Computed values

[PBEsol] Ni5MnP (space group P4/mmm, #123), neutral vacancy on the Mn sublattice (VMn), 28 atoms per supercell, pure elements as reference: defect formation energy = 2.41 eV
[AM05] Au6Si (space group P4/mmm, #123), neutral vacancy on the Au sublattice (VAu) (site 2 of 3), Si-rich case, periodic cell with 28 atoms (remark: doubtful: it includes the strain energy of another functional's geometry): defect formation energy = 1.08 eV
[HSE06] Ti3W5 (space group C2/m), neutral W vacancy (next to 2 Ti and 12 W), 24-atom cell, Ti-rich (remark: doubtful: it includes the strain energy of another functional's geometry): defect formation energy = 4.91 eV
[PET-OMat-S (machine-learned potential)] Sn3WS5Se3 (space group Cm, #8), neutral vacancy on the Se sublattice (VSe) (site 2 of 3), 24 atoms per supercell, pure elements as reference: defect formation energy = -0.15 eV
[HSE06] AlInBeSe4 (space group I-4, #82), neutral Al-on-Be antisite (AlBe), 56 atoms per supercell, pure elements as reference (remark: doubtful: it includes the strain energy of another functional's geometry): defect formation energy = 0.80 eV
[r2SCAN] ZnPt2Sc (space group I-4m2, #119), neutral Pt-on-Sc antisite (PtSc), 36 atoms per supercell, pure elements as reference: defect formation energy = 3.09 eV
[HSE06] ZnCaO2 (space group Pnma, #62), neutral vacancy on the O sublattice (VO) (5-fold site), 32 atoms per supercell, pure elements as reference (remark: doubtful: it includes the strain energy of another functional's geometry): defect formation energy = 4.33 eV
[BEEF-vdW] Ge7SiC4 (space group P3m1), neutral Si-on-Ge antisite (site 5 of 7), 36-atom cell, from the pure elements (remark: doubtful: it includes the strain energy of another functional's geometry): defect formation energy = -0.59 eV
[LDA] KNaTeBr6 (space group P312), neutral Br vacancy, 27-atom cell, from the pure elements (remark: doubtful: it includes the strain energy of another functional's geometry): defect formation energy = 2.02 eV
[r2SCAN] ZnCu2Zr (space group Fm-3m, #225), neutral Zr-on-Zn antisite (ZrZn), 32 atoms per supercell, pure elements as reference: defect formation energy = 1.83 eV
[HSE06+D3(BJ)] W2S3Se (space group Imm2, #44), neutral Se-on-W antisite (SeW) (next to 4 S and 2 Se), 24 atoms per supercell, pure elements as reference (remark: doubtful: it includes the strain energy of another functional's geometry): defect formation energy = 6.26 eV
[PBEsol] Zn3HgCdTe5 (space group P1, #1), neutral vacancy on the Zn sublattice (VZn) (site 1 of 3), 30 atoms per supercell, pure elements as reference (remark: doubtful): defect formation energy = 1.91 eV
[r2SCAN] PbCaSr2Te4 (space group P2/m, #10), neutral vacancy on the Pb sublattice (VPb), 32 atoms per supercell, pure elements as reference: defect formation energy = 3.37 eV
[r2SCAN] Ag2NaSbBr6 (space group R3, #146), neutral Na-on-Ag antisite (NaAg) (site 2 of 2), 30 atoms per supercell, pure elements as reference: defect formation energy = -2.68 eV
[r2SCAN+D3(BJ)] InGaSTe (space group P-6m2), neutral Te-on-S antisite, 32-atom cell, from the pure elements: defect formation energy = 0.37 eV
[SevenNet-0+D3(BJ) (machine-learned potential)] ScIn4AlN6 (space group C2), neutral N vacancy (next to 1 Al and 3 In), 36-atom cell, from the pure elements: defect formation energy = 2.07 eV
[PBEsol] Sn2CdPb2S5 (space group C2/m, #12), neutral Sn-on-Pb antisite (SnPb), 30 atoms per supercell, pure elements as reference: defect formation energy = 0.19 eV
[PBEsol] YPd3Al2 (space group P63/mmc), neutral C interstitial, 36-atom cell, from the pure elements: defect formation energy = 1.74 eV
[SevenNet-l3i5 (machine-learned potential)] Ga7P4AsSb2 (space group Cm, #8), neutral Li in an interstitial position (Li_i), 28 atoms per supercell, pure elements as reference: defect formation energy = -0.35 eV
[MACE-MPA-0 (machine-learned potential)] Al4GaP2As3 (space group R3m, #160), neutral As-on-Ga antisite (AsGa), 70 atoms per supercell, pure elements as reference: defect formation energy = 1.61 eV
[BEEF-vdW] YLa6S8 (space group I4/mmm, #139), neutral vacancy on the S sublattice (VS) (5-fold site), 30 atoms per supercell, pure elements as reference (remark: doubtful: it includes the strain energy of another functional's geometry): defect formation energy = 4.93 eV
[PBEsol+D3] Ga7PAs4Sb2 (space group C2, #5), neutral As-on-Sb antisite (AsSb) (site 2 of 2), 28 atoms per supercell, pure elements as reference (remark: doubtful: it includes the strain energy of another functional's geometry): defect formation energy = -0.52 eV
[AM05] AlCdLa3S7 (space group P6_3, #173), neutral Cd-on-La antisite (CdLa), 24 atoms per supercell, pure elements as reference (remark: doubtful: it includes the strain energy of another functional's geometry): defect formation energy = 6.20 eV
[HSE06] Al4Ni2MoTi (space group Pmm2, #25), neutral vacancy on the Ni sublattice (VNi) (next to 6 Al, 4 Ni and 2 Ti), 32 atoms per supercell, pure elements as reference (remark: doubtful: it includes the strain energy of another functional's geometry): defect formation energy = 1.29 eV
[HSE06] SrCa2Au (space group P4mm), neutral Au-on-Ca antisite (next to 4 Au, 8 Ca and 1 Sr), 32-atom cell, from the pure elements (remark: doubtful: it includes the strain energy of another functional's geometry): defect formation energy = -0.24 eV
[PET-OMAD-S (machine-learned potential)] Mo7Ti (space group P2/m, #10), neutral vacancy on the Mo sublattice (VMo) (site 2 of 4), Mo-rich case, periodic cell with 32 atoms: defect formation energy = 3.16 eV
[PBEsol+D3(BJ)] Al7P5As2 (space group Cm, #8), neutral vacancy on the Al sublattice (VAl) (site 1 of 7), 42 atoms per supercell, pure elements as reference (remark: doubtful: it includes the strain energy of another functional's geometry): defect formation energy = 5.37 eV
[rVV10] Ge8SSe3Te4 (space group Pm), neutral Ge vacancy (site 5 of 8), 32-atom cell, from the pure elements: defect formation energy = 1.06 eV
[LDA] Ga2TaSbO8 (space group Cmmm), neutral O vacancy (next to 2 Ga and 1 Ta), 24-atom cell, from the pure elements (remark: doubtful: it includes the strain energy of another functional's geometry): defect formation energy = 5.13 eV
[PBEsol] HgCd3Mg2Te6 (space group P-4m2, #115), neutral vacancy on the Te sublattice (VTe) (site 2 of 3), 24 atoms per supercell, pure elements as reference: defect formation energy = 2.63 eV
[HSE06] Ru2ScP2 (space group I4/mmm, #139), neutral vacancy on the Sc sublattice (VSc), 25 atoms per supercell, pure elements as reference (remark: doubtful: it includes the strain energy of another functional's geometry): defect formation energy = 3.46 eV
[PBEsol] Ag6La2Ca (space group P6/mmm, #191), neutral vacancy on the Ag sublattice (VAg), 27 atoms per supercell, pure elements as reference: defect formation energy = 0.92 eV